Calculated properties

a freestanding (-111)-oriented monoclinic ZrO2 (P21/c) thin film with a thickness of 6 cation layers (clean surfaces, 1 Mg substituting for Zr and 1 O vacancy per 44 Å² cell, dopants in the subsurface (second) cation layer) was studied in PBEsol on r2SCAN+rVV10 geometries (remark: not checked against measurements; includes a move of the O vacancy to the surface), where its E_sol, Mg from rock-salt MgO, monoclinic ZrO2 given off equals 1.208 eV per Mg and its ΔE_vac(doped) − ΔE_vac(undoped) with ΔE_vac taken as dopant-side face minus far face equals -0.61 eV. a free-standing HfO2 slab (parent phase: polar orthorhombic Pca21, orientation: (100), cation layers: 6) (magnesium substituted for hafnium in the outermost cation layer, 1 Mg and 1 oxygen vacancy per 51 Å² (1×2) cell, bare surfaces, polar axis along c) was studied in r2SCAN on r2SCAN+rVV10 geometries (remark: not checked against measurements; the doped film is only metastable), where its E_sol, Mg from rock-salt MgO, monoclinic HfO2 given off equals 0.272 eV per Mg and its ΔE_vac(doped) − ΔE_vac(undoped) with ΔE_vac taken as dopant-side face minus far face equals -0.01 eV.